Computed values

orthorhombic antipolar Hf0.5Zr0.5O2 (space group No. 61, Pbca) containing erbium on 6.25% of its cation sites and charge-balancing oxygen vacancies on 1.56% of its O sites, clamped to the polar phase's (111) plane at 0% biaxial strain, in its own lowest orientation, one quasi-random Hf15Zr15Er2O63 cell | DFT (LDA) (remark: not checked against measurements) | shortest edge of the pseudocubic cell: 4.988 Å | middle edge of the pseudocubic cell: 5.045 Å | longest edge of the pseudocubic cell: 5.201 Å
orthorhombic antipolar Hf0.5Zr0.5O2 (space group No. 61, Pbca) containing beryllium on 3.12% of its cation sites and charge-balancing oxygen vacancies on 1.56% of its O sites, clamped to the polar phase's (111) plane at 0% biaxial strain, in its own lowest orientation, one quasi-random Zr16Hf15BeO63 cell | DFT (PBEsol) (remark: not checked against measurements) | shortest edge of the pseudocubic cell: 5.017 Å | middle edge of the pseudocubic cell: 5.075 Å | longest edge of the pseudocubic cell: 5.243 Å